Simulation summary

* amorphous CaMgSi₂O₆ network, reaction Ca-O + H2O → Ca-OH + H-O of one molecule with one Ca-O bond, at one 2.24 Å bond picked for a low transition state, with the attacked Ca bonded to 5 O, and the leaving O to 1 Si, 1 Mg and 1 Ca at angles of 99° and 107° to the bond, in the product: r²SCAN+rVV10 (remark: a learned potential made the glass; other bonds change too; the attacked bond doesn't fully break) distance from the attacked Ca to the leaving O 2.41 Å, distance from the attacked Ca to the molecule's O 2.24 Å, distance from the molecule's O to the transferred H 2.98 Å, distance from the leaving O to the transferred H 1.00 Å